Calculated properties

Calculations on Hf3Se (Cmcm) (on the lattice of Ti3Se) with SevenNet-0 (machine-learned potential) (remark: doubtful: it relaxed to a cell whose proportions differ from the given one's by over 8%) yield a lowest Γ-point phonon frequency excluding acoustic modes (imaginary reported as negative) of 49.66 cm^-1.
Calculations on SrCuSeF (P4/nmm) (-1% uniaxial strain along [110]) with HISS yield a lowest Γ-point phonon frequency excluding acoustic modes (imaginary reported as negative) of 66.39 cm^-1.
With r²SCAN, we obtain for Ti$_3$AlC (Pm$\bar{3}$m, No. 221) a lowest Γ-point phonon frequency excluding acoustic modes (imaginary reported as negative) of 222.5 cm^-1.
Calculations on 3R-niobium disulfide (+3% shear deformation between [11$\bar{2}$0] and [0001]) with GFN1-xTB (tight binding) (remark: doubtful: it relaxed to a cell whose proportions differ from the given one's by over 8%) yield a lowest Γ-point phonon frequency excluding acoustic modes (imaginary reported as negative) of 148.1 cm^-1.
Calculations on hexagonal MnCoGe (P63/mmc) with HSE06 yield a lowest Γ-point phonon frequency excluding acoustic modes (imaginary reported as negative) of 10.48 cm^-1.
With BEEF-vdW, we obtain for CuHg$_2$InSe$_4$ (I$\bar{4}$, No. 82) (under biaxial strain of +1% in the (001) plane) a lowest Γ-point phonon frequency excluding acoustic modes (imaginary reported as negative) of 27.05 cm^-1.
Calculations on Ga$_4$N$_3$As (P3m1, No. 156) (uniaxially strained by -1.5% along [1$\bar{1}$00]) with PET-MAD-S 1.6 (machine-learned potential) yield a lowest Γ-point phonon frequency excluding acoustic modes (imaginary reported as negative) of 65.38 cm^-1.
With r²SCAN, we obtain for MgCd$_2$Hg$_2$S$_5$ (R3m, No. 160) a lowest Γ-point phonon frequency excluding acoustic modes (imaginary reported as negative) of 19.41 cm^-1.
Calculations on Ti$_3$Zn (Pm$\bar{3}$n, No. 223) with GGA-PBEsol yield a lowest Γ-point phonon frequency excluding acoustic modes (imaginary reported as negative) of 150.4 cm^-1, an EPC constant λ of 0.405 and a mean free path l$_e$ of conduction electrons at room temperature of 4.143 nm.
Calculations on Li3SbS4 (P-43m) (-0.5% biaxial strain in the (001) plane) with GGA-PBEsol yield a lowest Γ-point phonon frequency excluding acoustic modes (imaginary reported as negative) of 113.1 cm^-1.
Calculations on LuScAu$_2$O$_6$ (P2/m, No. 10) (under biaxial strain of +1.5% in the (100) plane) with r²SCAN yield a lowest Γ-point phonon frequency excluding acoustic modes (imaginary reported as negative) of 65.92 cm^-1.
With SevenNet-0 (machine-learned potential), we obtain for CdIn$_2$SnO$_6$ (R3, No. 146) a lowest Γ-point phonon frequency excluding acoustic modes (imaginary reported as negative) of 94.77 cm^-1.
Calculations on FeIr$_2$Cd$_3$ (P4/mmm, No. 123) with r²SCAN (remark: not the ground state) yield a lowest Γ-point phonon frequency excluding acoustic modes (imaginary reported as negative) of 75.29 cm^-1.
Calculations on B$_5$N$_4$P (Imm2, No. 44) with GGA-PBEsol yield a lowest Γ-point phonon frequency excluding acoustic modes (imaginary reported as negative) of 297.1 cm^-1.
With GGA-PBEsol, we obtain for Sr$_2$Hf$_3$O$_8$ (C2/m, No. 12) a lowest Γ-point phonon frequency excluding acoustic modes (imaginary reported as negative) of 86.94 cm^-1, a relative permittivity ε$_r$ (electronic contribution, averaged over directions) of 3.829 and a long-wavelength index of refraction (isotropic average) of 1.957.
Calculations on SnGe9 (Cm) with r²SCAN yield a lowest Γ-point phonon frequency excluding acoustic modes (imaginary reported as negative) of 59.21 cm^-1.